Calculated properties

## GaAl5 intermetallic [P-6m2, #187], (11-20) surface, t_film = 8.5 Å
PBEsol results
calculated band gap E_g: 0.00 eV